Computed values

## 4H-SiC (P63mc), Be on Si's site, 4H polytype, charge 0, spin 1, on the hexagonal site of Si, about Cs symmetry, nucleus: Si with 4 C at 1.87 to 1.90 Å, 1.87 Å from the atom with the most spin, mean of 2 alike, the higher in isotropic coupling's size of 2 such
HSE06 results
N↑ − N↓ in the atom's Voronoi cell: 0.007 electrons
s-orbital spin population in the atom's PAW sphere: -0.003 electrons
site-projected net spin of p character (PAW sphere): -0.001 electrons
atomic d spin population ρ$_d$ (PAW sphere): 0.009 electrons

## monoclinic HfO2 (P21/c), interstitial Ag, charge +2, spin 1/2, about Ci symmetry, nucleus: Hf with 7 O at 2.02 to 2.31 Å, 3.31 Å from the atom with the most spin, mean of 2 alike
DD-PBE0 on HSE06 geometries results
N↑ − N↓ in the atom's Voronoi cell: -0.001 electrons

## elemental silicon, $\mathrm{Bi_{Si}}$-$\mathrm{C_{Si}}$ complex, charge 0, spin 1/2, about C3v symmetry, nucleus: Si with 4 Si at 2.35 to 2.36 Å, 8.14 Å from the atom with the most spin, mean of 3 alike
DD-PBE0 on HSE06 geometries results
N↑ − N↓ in the atom's Voronoi cell: 0.015 electrons

## ordered Hf$_{0.5}$Zr$_{0.5}$O$_2$ (Pc), $\mathrm{F_{O}}$-$\mathrm{F_{O}}$ complex, polar orthorhombic phase, Hf and Zr in alternate (001) planes, charge +1, spin 1/2, on the O site with 1 Hf and 2 Zr at a mean 2.11 Å and the O site with 2 Hf and 1 Zr at a mean 2.11 Å, about C1 symmetry, nucleus: Zr with 7 O at 2.03 to 2.30 Å, 3.47 Å from the atom with the most spin
r²SCAN on HSE06 geometries results
remark: this charge is never the stable one
N↑ − N↓ in the atom's Voronoi cell: 0.010 electrons

## hexagonal La2O3 (P-3m1), N on O's site next to a vacancy of O, charge 0, spin 1/2, on the O site with 6 La at a mean 2.73 Å and the O site with 4 La at a mean 2.39 Å, about Cs symmetry, nucleus: La with 6 O at 2.36 to 2.85 Å and 1 N at 2.41 Å, 5.49 Å from the atom with the most spin
DD-PBE0 on HSE06 geometries results
N↑ − N↓ in the atom's Voronoi cell: 0.001 electrons

## gallium(III) phosphide, $\mathrm{O_{P}}$-$\mathrm{Si_{Ga}}$ complex, charge -1, spin 1/2, about C1 symmetry, nucleus: Ga with 3 P at 2.42 to 2.57 Å and 1 Ga at 2.81 Å, 2.81 Å from the atom with the most spin
DD-PBE0 on HSE06 geometries results
remark: this charge is never the stable one
N↑ − N↓ in the atom's Voronoi cell: 0.157 electrons

## HfSiO4 (I41/amd), N on O's site next to Si on Hf's site, charge 0, spin 1/2, about Cs symmetry, nucleus: O with 1 Si at 1.63 Å and 2 Hf at 2.11 to 2.27 Å, 2.92 Å from the atom with the most spin, mean of 2 alike
r²SCAN on HSE06 geometries results
N↑ − N↓ in the atom's Voronoi cell: 0.016 electrons